First-principles data

When S (octahedral (orthorhombic), Fddd) is measured, the density is 2.07 g/cm³ (273 K). We ran rev-vdW-DF2 on tetragonal S (I4mm, #107) and found that its density is 1.69 g/cm3 and its energy relative to competing phases is 45 meV/atom.